Simulation summary

Within r2SCAN+rVV10//rev-vdW-DF2, the reaction Rh(EtCp)(cod)* → Rh(cyclo[CCH2CH2CHCHCH2CH2CH])(EtCp)* + H* on Rh(211) (cod: 1,5-cyclooctadiene) (remark: the same calculation in rev-vdW-DF2 missed its lab check; an adsorbate's ring lies on the surface, and has nearly left its metal; the slab's lower magnetic state isn't used) is found to have a barrier height from the adsorbed reactant to the transition state of 0.46 eV.

Within r2SCAN+rVV10//rev-vdW-DF2, the reaction W(CH3)* → W* + CH3* on Si-terminated tetragonal WSi2(112) precovered with 4.8 CH per nm² (1.24 nm² of surface per periodic cell) (remark: the same calculation in rev-vdW-DF2 missed its lab check on clean surfaces' barriers; the surface itself rearranges; only an estimate, as no saddle converged) is found to have a barrier height from the adsorbed reactant to the transition state of 1.56 eV and a ΔETS relative to the clean surface (gas-phase reference for both) of 1.07 eV.

decomposition of adsorbed CHC(C)O to adsorbed CCO and adsorbed CH on Al/Ru-terminated RuAl(110) was studied in optB88-vdW//rev-vdW-DF2 (remark: the same calculation in rev-vdW-DF2 missed its lab check), where its barrier height from the adsorbed reactant to the transition state equals 0.14 eV.

Within optB88-vdW//rev-vdW-DF2, the reaction COOH* → CO2* + H* on Si-terminated ZrSi2(021) (axes c < a < b) (remark: the same calculation in rev-vdW-DF2 missed its lab check) is found to have a barrier height from the adsorbed reactant to the transition state of 0.68 eV.

Within optB88-vdW//rev-vdW-DF2, cyclo[C(CH3)(SiI)CHCHCHCH]* dissociating to (MeCp)* + SiI* on the silicon-terminated HfSi(210) surface (axes b < c < a) (remark: the same calculation in rev-vdW-DF2 missed its lab check) is found to have a barrier height from the adsorbed reactant to the transition state of 0.55 eV.

Within optB88-vdW//rev-vdW-DF2, the reaction SiH3Cl* → SiH3* + Cl* on Ru/Si-terminated CsCl-type RuSi(110) precovered with 14.4 Si per nm² (0.97 nm² cell) (remark: the same calculation in rev-vdW-DF2 missed its lab check on clean surfaces' barriers) is found to have a barrier height from the adsorbed reactant to the transition state of 0.90 eV and an ETS − E(gas-phase reactant) of 0.51 eV.

decomposition of AlH3(N(CH3)3)* into AlH2(N(CH3)3)* and H* on Ru(0001) with a preadsorbed F layer of 11.8 nm⁻² (1.02 nm² of surface per periodic cell) was studied in r2SCAN+rVV10//rev-vdW-DF2 (remark: the same calculation in rev-vdW-DF2 missed its lab check on clean surfaces' barriers; an adsorbed state may be short-lived; it may split as it lands; the saddle has no imaginary mode on a rigid slab; the saddle is mainly another motion than the bond's breaking), where its barrier height from the adsorbed reactant to the transition state equals 0.01 eV.

Within rev-vdW-DF2, H2* → 2 H* on Al-terminated Al3Ta(110) with 6.5 I atoms per nm² preadsorbed (1.4 nm² of surface per periodic cell) (remark: this method missed its lab check on clean surfaces' barriers; the layer has a lower arrangement that the search missed; the layer rearranges into a higher form than its reference, and a lower one may exist; the saddle is mainly another motion than the bond's breaking) is found to have a barrier height from the adsorbed reactant to the transition state of 0.82 eV and an ETS − E(gas-phase reactant) of 0.76 eV.

Within optB88-vdW//rev-vdW-DF2, the reaction CO* → C* + O* on Mo(110) precovered with 6.2 I per nm² (1.12 nm² cell) (remark: the same calculation in rev-vdW-DF2 missed its lab check on clean surfaces' barriers; the barrier may be too high, as the path starts above the reactants' lowest state) is found to have a barrier height from the adsorbed reactant to the transition state of 1.31 eV, a reverse activation energy relative to the separately adsorbed products of 2.56 eV and a ΔETS relative to the clean surface (gas-phase reference for both) of 0.68 eV.

Within rev-vdW-DF2, the surface reaction CFCCHC(CF2)O* → CF2CCHCCF* + O* over θ-CuAl2(101) (Al/Cu termination) (remark: this method missed its lab check; the surface itself rearranges) is found to have a barrier height from the adsorbed reactant to the transition state of 0.62 eV.

Within rev-vdW-DF2, the reaction CH3CH(CH3)NCCH2* → CH3C(CH3)NCCH2* + H* on Al/Cu-terminated η2-CuAl(001) (axes b < c < a) (remark: this method missed its lab check) is found to have a barrier height from the adsorbed reactant to the transition state of 0.94 eV and an ETS − E(gas-phase reactant) of -1.77 eV.

Within rev-vdW-DF2, the MoSi2(112) surface reaction SiH3N(CH3)2* → SiH2N(CH3)2* + H* (tetragonal structure, Si-terminated slab, 16.9 at./nm² of preadsorbed Si) (1.24 nm² of surface per periodic cell) (remark: this method missed its lab check on clean surfaces' barriers; the surface itself rearranges; the layer has a lower arrangement that the search missed; the layer rearranges into a lower form than its reference) is found to have a barrier height from the adsorbed reactant to the transition state of 1.00 eV.

Within rev-vdW-DF2, cleavage of Nb(CH3)3Cl2* into Nb(CH3)3Cl* + Cl* on a NbSi2(10-12) slab terminated by Si and pre-covered by 3.3 N(CH3)2 per nm² (1.53 nm² of surface per periodic cell) (remark: this method missed its lab check on clean surfaces' barriers; the layer rearranges into a higher form than its reference, and a lower one may exist; the surface itself rearranges; the search may have missed a lower arrangement of the layer) is found to have a barrier height from the adsorbed reactant to the transition state of 0.34 eV.

the reaction ZnF* → Zn* + F* on Pt(111) was studied in rev-vdW-DF2 (remark: this method missed its lab check), where its barrier height from the adsorbed reactant to the transition state equals 1.24 eV.

Within r2SCAN+rVV10//rev-vdW-DF2, the reaction Ir(CH2CHCH2)3* → Ir(CH2CHCH2)2(CH2CHCH)* + H* on Ir(111) precovered with 5.6 NH per nm² (1.61 nm² cell) (remark: the same calculation in rev-vdW-DF2 missed its lab check on clean surfaces' barriers; the layer has a lower arrangement that the search missed; the search may have missed a lower arrangement of the layer) is found to have a barrier height from the adsorbed reactant to the transition state of 0.68 eV and an ETS − E(gas-phase reactant) of -0.27 eV.

the reaction Zr(C2H5)Br3* → ZrBr3* + C2H5* on Al-terminated D023-ZrAl3(110) was studied in optB88-vdW//rev-vdW-DF2 (remark: the same calculation in rev-vdW-DF2 missed its lab check), where its barrier height from the adsorbed reactant to the transition state equals 0.56 eV.

Within optB88-vdW//rev-vdW-DF2, cleavage of Si2Cl6* into SiCl2SiCl3* + Cl* on a NiSi2(111) slab terminated by Si and pre-covered by 5.2 CO per nm² (1.15 nm² of surface per periodic cell) (remark: the same calculation in rev-vdW-DF2 missed its lab check on clean surfaces' barriers; the surface itself rearranges) is found to have a barrier height from the adsorbed reactant to the transition state of 0.88 eV, an ETS − E(gas-phase reactant) of 0.03 eV and a ΔETS relative to the clean surface (gas-phase reference for both) of 0.04 eV.

Within RPBE//rev-vdW-DF2, SiH3N(CH3)2* → SiH2N(CH3)2* + H* on the Ni-terminated δ-Ni2Si(100) surface (b < a < c setting) with 5.7 Cl/nm² preadsorbed (1.05 nm² of surface per periodic cell) (remark: the layer rearranges into a higher form than its reference, and a lower one may exist; it may split as it lands; the top lies below the separated reactants or products) is found to have a barrier height from the adsorbed reactant to the transition state of -0.01 eV.

Within RPBE//rev-vdW-DF2, the reaction Al(CH3CH(CH2)CH3)2(Cp)* → Al(CH3CH(CH2)CH3)2* + (Cp)* on Al-terminated NiAl(100) (remark: a bond is so stretched that an adsorbate may be little more than its pieces; an adsorbate's ring lies on the surface, and has nearly left its metal; the barrier may be far too high, as the path may not begin at the reactant's lowest pose; the path may not begin at the reactant's pose) is found to have a barrier height from the adsorbed reactant to the transition state of 1.06 eV.

Within optB88-vdW//rev-vdW-DF2, the reaction SiBrCH3* → SiCH3* + Br* on Si-terminated Mo5Si3(110) (remark: the same calculation in rev-vdW-DF2 missed its lab check) is found to have a barrier height from the adsorbed reactant to the transition state of 0.52 eV.

Within r2SCAN+rVV10//rev-vdW-DF2, the reaction CH3CH2CCH* → CH3CH2CC* + H* on Co/Si-terminated CoSi2(110) (remark: the same calculation in rev-vdW-DF2 missed its lab check) is found to have a barrier height from the adsorbed reactant to the transition state of 1.88 eV and an ETS − E(gas-phase reactant) of -1.10 eV.

Within optB88-vdW//rev-vdW-DF2, the dissociation of adsorbed SiHF into adsorbed SiH and F on the Si/Ti-terminated Ti5Si3(0001) surface (remark: the same calculation in rev-vdW-DF2 missed its lab check; the program warned about an electronic state; the barrier may be too low, as DFT didn't follow the whole path) is found to have a barrier height from the adsorbed reactant to the transition state of 0.17 eV.

Within r2SCAN+rVV10//rev-vdW-DF2, the reaction AlCpCl2* → AlCpCl* + Cl* on Al/Co-terminated CoAl(110) (remark: the same calculation in rev-vdW-DF2 missed its lab check; an adsorbate's ring lies on the surface, and has nearly left its metal; the slab's lower magnetic state isn't used) is found to have a barrier height from the adsorbed reactant to the transition state of 0.06 eV.

Within optB88-vdW//rev-vdW-DF2, the reaction Hf(NH3)Cl* → Hf(HCl)(NH2)* on Hf/N-terminated HfN(100) (remark: the same calculation in rev-vdW-DF2 missed its lab check; the path's real top is probably higher; probably too high; only an estimate, as no saddle converged; a reactant or product has no intact minimum) is found to have a barrier height from the adsorbed reactant to the transition state of 1.71 eV.